Simulation summary

compound	space group	system	method	remark	result
KNbO3	P4mm	+1% biaxial strain in the (110) plane	DD-RSH-CAM	-	theoretical minimum direct energy gap 4.744 eV
tetragonal Co2VGeSi2	No. 123	-	MACE-MPA-0 (machine-learned potential)	-	bulk modulus K 212 GPa
tetragonal Y2Pt5P2	No. 123	-	TM	doubtful	mean density of states in a window of roughly ±0.2 eV centred on E_F 0.329 states/eV per atom
CaLi2Ga	Fm-3m	-	GGA-PBEsol	-	lowest optical-branch frequency at the BZ center (negative for an imaginary mode) 130.5 cm^-1
Al4Zr2C5	R-3m	+0.75% biaxial strain in the (10-10) plane	r²SCAN	-	mean density of states in a window of roughly ±0.4 eV centred on E_F 0.152 states/eV per atom; strain energy 1.717 meV/atom; mean in-plane stress (negative in compression) 3.089 GPa
K2TeBrCl5	I4mm	+2.4% uniaxial strain along [100]	HSE	-	theoretical VBM–CBM gap 3.11 eV
Pb2BiI	R-3m	-	TASK	doubtful	CBM effective mass 0.18 m₀
delafossite CuAlO2	R-3m	+1% uniaxial strain along [0001]	r²SCAN	-	theoretical minimum direct energy gap 2.883 eV